Calculated properties

Q: What does r²SCAN give for monoclinic AlNi in No. 12 ((001) biaxial strain, ε = -1.5%)?
A: The average DOS within approximately ±0.2 eV of the Fermi level is 0.359 states/eV per atom, the ΔE vs. the undeformed cell is 5.932 meV/atom and the average in-plane normal stress (+ tensile, − compressive) is -4.927 GPa.